Calculated properties

cubic H1 La1 O1 [F-43m] by MACE-MPA-0 (machine-learned potential) → formation energy -2.36 eV per atom
orthorhombic ordered HfTe0.5Se0.5 [Pmc21] by PBEsol → density of states within about 0.4 eV of the Fermi level 0.352 states/eV per atom
orthorhombic Co-Ru-Cu-Al compound CoRuCuAl2 [Pmn21], SL with (m, n) = (2, 2) by PBEsol → formation energy -0.35 eV per atom
monoclinic Ni-Cu-Au compound Ni6CuAu [P2/c], SL with (m, n) = (2, 2) by PBEsol (remark: doubtful: differences from other cells or methods may come from unequal k-meshes, smearings or other settings) → net magnetic moment 0.39 μB per atom